Computed values

GaInSc$_{2}$N$_{4}$ [R-3m]
functional: PET-OMAD-S (machine-learned potential)
volume: 11 Å³ per atom